Computed values

1. LiTaTe2 (space group P63/mmc): optB88-vdW mean atomic volume 22.9 Å³/atom